Calculated properties

r²SCAN+rVV10 run on SiH₃(NiPr₂) on hydroxylated h-La₂O₃(0001) (10.0 OH/nm²), coverage 0.83 per nm², intact (remark: one of several forms of this termination; the surface is metastable, as it has a lower form) finished: shortest bond from adsorbate Si to surface O = 1.82 Å, closest H···N hydrogen-bonding contact, surface O-H as donor = 2.02 Å, maximum change in Si–N bond length upon adsorption = 0.110 Å, maximum change in Si–H bond length upon adsorption = 0.055 Å
r²SCAN+rVV10 run on SiCl4 adsorbed on AlN(10-10), with one OH on each top Al and one H on each top N, coverage 1.08 per nm², intact (remark: the surface is metastable, as it has a lower form; at best metastable, as a reacted form is lower in r2SCAN+rVV10) finished: shortest bond from adsorbate Si to surface O = 1.89 Å, closest H···Cl hydrogen-bonding contact, surface N-H as donor = 2.43 Å, maximum change in Si–Cl bond length upon adsorption = 0.272 Å
r²SCAN+rVV10 run on α-quartz SiO₂(0001) (9.7 geminal silanols per nm²) with adsorbed SiF₂, coverage 0.70 per nm², intact finished: shortest bond from adsorbate Si to surface O = 2.04 Å, closest H···F hydrogen-bonding contact, surface O-H as donor = 1.71 Å, maximum change in Si–F bond length upon adsorption = 0.064 Å